Simulation summary

crystal	theory	remark	result
ZnO grown in a hydrogen ambient (10^0 bar, 750 °C, anion share 1) with Na at a doping level of 10^15.5 cm⁻³ and given a post-growth anneal at 750 °C	r2SCAN	hydrogen from H2 or its compound with the anion, whichever gives it the lower chemical potential	electronic chemical potential μ<sub>e</sub> at T = 300 K 0.271 eV; supersaturation (μ − μ<sub>sat</sub>) -1.44 eV
cubic GaN doped with magnesium to a concentration of 10^15 cm⁻³ and annealed at 800 °C after growth at 960 °C, anion share 1 and a hydrogen pressure of 10^−1 bar	r2SCAN	hydrogen from H2 or its compound with the anion, whichever gives it the lower chemical potential	electronic chemical potential μ<sub>e</sub> at T = 300 K 0.297 eV; thermal ionisation energy of the acceptor 0.127 eV
GeO<sub>2</sub> grown in a hydrogen ambient (10^0 bar, 1050 °C, anion share 1) with Al at a doping level of 10^15 cm⁻³ and given a post-growth anneal at 1000 °C	r2SCAN	hydrogen from H2 or its compound with the anion, whichever gives it the lower chemical potential	electronic chemical potential μ<sub>e</sub> at T = 300 K 0.275 eV; thermal ionisation energy of the acceptor 0.112 eV; log₁₀(solubility/cm⁻³) 20.54; supersaturation (μ − μ<sub>sat</sub>) -2.42 eV